Calculated properties

With r2SCAN+rVV10, we obtain for Sc6SnSb5 (C2/m) a Sc-3d N(E_F) per eV per Sc atom of 0.21, a Sn-5s N(E_F) per eV per Sn atom of 0.002, a Sn-5p N(E_F) per eV per Sn atom of 0.49, a Sb-5s N(E_F) per eV per Sb atom of 0.002 and a Sb-5p N(E_F) per eV per Sb atom of 0.16.

With DFT (r2SCAN), we obtain for Mn2Ni5Sn (Pbam) an electronic DOS at the Fermi energy of 0.37 per eV per atom.